Z-phase CrNbN, lead substituting for niobium, 1 in 8 by HSE => ΔE_sub 7.22 eV
inverse Heusler CoFe2Ge, zirconium substituting for cobalt, 1 in 8 by GGA-PBEsol => ΔE_sub 0.95 eV
ordered Hg0.4Zn0.6Se0.2Te0.8 (Cm), sulfur substituting for tellurium (site 3 of 4), 1 in 12 by HSE (remark: doubtful: it includes the strain energy of another functional's geometry) => ΔE_sub -0.02 eV
YAg8Al4 (C2/m), Pb substituting for Ag (12-fold site), 1 in 16 by GGA-PBEsol => ΔE_sub 1.19 eV
ZnY3 (P4/mmm), copper substituting for zinc, 1 in 8 by HSE => ΔE_sub 0.41 eV
Bi5Ca8S (I-4), lead substituting for bismuth (site 1 of 2), 1 in 10 by GGA-PBEsol => ΔE_sub 1.14 eV
K2P2O5F2 (C2/c), sodium substituting for potassium, 1 in 8 by PET-MAD-S 1.6+D3(BJ) (machine-learned potential) => ΔE_sub 0.43 eV
gamma-Nb4N3 (I4/mmm), W substituting for Nb (5-fold site), 1 in 20 by HSE (remark: doubtful: it includes the strain energy of another functional's geometry) => ΔE_sub 2.07 eV
TaLaBa2O6 (R-3), bismuth substituting for barium, 1 in 6 by GGA-PBEsol => ΔE_sub 5.69 eV
ordered YTe0.5Se0.5 (P4mm), iodine substituting for tellurium, 1 in 8 by SevenNet-0 (machine-learned potential) => ΔE_sub 1.05 eV
NbAu3Te4 (P-43m), magnesium substituting for gold, 1 in 12 by AM05 => ΔE_sub -0.55 eV
pyrite-type PbO2 (Pa-3), indium substituting for lead, 1 in 8 by GGA-PBEsol => ΔE_sub -0.21 eV
Sc3Zn8Al (R3m), Si substituting for Al, 1 in 4 by PET-MAD-S 1.6 (machine-learned potential) => ΔE_sub 0.67 eV
Ga2In2BAs5 (I-4m2), phosphorus substituting for arsenic (next to 4 Ga), 1 in 25 by GGA-PBEsol => ΔE_sub -0.17 eV
BiIn (P4/nmm), manganese substituting for indium, 1 in 16 by r²SCAN (remark: doubtful) => ΔE_sub 0.75 eV
ordered W0.5Mo0.5SSe (Pmn21), scandium substituting for tungsten, 1 in 4 by r2SCAN+rVV10 => ΔE_sub -0.26 eV
Ba2MgB2O6 (R-3m), Se substituting for O, 1 in 24 by MACE-MPA-0 (machine-learned potential) => ΔE_sub 4.58 eV
Mg3Au2In (Pmc21), Zn substituting for In, 1 in 4 by HSE (remark: doubtful) => ΔE_sub 0.12 eV
L12 Ga3Sc, zinc substituting for gallium, 1 in 24 by r²SCAN => ΔE_sub -0.03 eV
InGaAl2Sb4 (Amm2), Zn substituting for Ga (site 2 of 2), 1 in 4 by DFT-LDA (remark: doubtful: it includes the strain energy of another functional's geometry) => ΔE_sub 0.49 eV
ZrCo2Si2 (I4/mmm), scandium substituting for cobalt, 1 in 10 by TM (remark: doubtful: it includes the strain energy of another functional's geometry) => ΔE_sub 2.24 eV
K2NaInAs2 (C2/c), Ge substituting for As, 1 in 8 by AM05 (remark: doubtful: it includes the strain energy of another functional's geometry) => ΔE_sub 1.56 eV
G-phase Al16Co7Ti6, manganese substituting for cobalt (site 1 of 2), 1 in 7 by r²SCAN (remark: doubtful) => ΔE_sub 1.30 eV
Ga2CoIr2CrTi2 (P-4m2), vanadium substituting for chromium, 1 in 4 by r2SCAN+rVV10 => ΔE_sub -0.82 eV